First-principles data

| compound | space group | system | method | lowest zone-centre optic mode frequency (negative when imaginary) [1/cm] |
|---|---|---|---|---|
| ZrPt₃Ge₄ | No. 6 | - | MACE-MPA-0 (machine-learned potential) | 46.88 |
| Pb₂AuO₂I | No. 166 | - | MACE-MPA-0 (machine-learned potential) | 26.59 |
| Cd₇BeS₆Se₂ | No. 156 | - | SevenNet-0 (machine-learned potential) | 12.78 |
| Na₂InAlS₄ | No. 82 | - | DFT (r2SCAN) | 92.66 |
| galena (lead sulphide) | No. 225 | -0.5% (110) biaxial strain | DFT-PBEsol | 70.81 |
| RuNiAl₂ | No. 123 | - | DFT (r2SCAN) | 169.4 |
| Ti₃NbN | No. 221 | - | DFT-PBEsol | 217.5 |
| LaHBrI | No. 164 | - | rev-vdW-DF2 | 21.40 |